DFT results

We ran r2SCAN meta-GGA on Ca2NF (space group R-3m) and found that its in-plane (ab) hole effective mass is 4.5 m_0 and its hole eff. mass (c direction) is 31 m_0.
When Mn(NH3)2F2 (space group C2/m) is calculated with r2SCAN+U+rVV10, the hole mass 9° off the a-axis is 1.4 m_0 and the effective mass of holes at 9° to the ab-plane normal is 6.5 m_0.
When K3Nd2ErO6 (space group C2/m) is calculated with r2SCAN meta-GGA, the hole mass 5° off the a-axis is 2.5 m_0, the hole effective mass along [010] is 2.9 m_0 and the effective mass of holes at 5° to the ab-plane normal is 11 m_0.
We ran r2SCAN meta-GGA on Ba4ZnIr2O10 (space group Cmc21) and found that its a-axis hole mass mh,a is 6.3 m_0.
When Na2LiVF6 (space group P21/c) is calculated with r2SCAN+U, the hole effective mass along [010] is 20 m_0 and the hole mass along an axis tilted 22° from [101] is 23 m_0.
When KLa2PtO5 (space group P4/mbm) is calculated with r2SCAN meta-GGA, the in-plane (ab) hole effective mass is 5.5 m_0 and the hole eff. mass (c direction) is 5.7 m_0.
We ran r2SCAN meta-GGA on Ba4IrO6 (space group R-3c) and found that its in-plane (ab) hole effective mass is 4.8 m_0 and its hole eff. mass (c direction) is 4.9 m_0.
When K2CuBr5 (space group I4mm) is calculated with r2SCAN+rVV10, the in-plane (ab) hole effective mass is 1.2 m_0 and the hole eff. mass (c direction) is 2.0 m_0.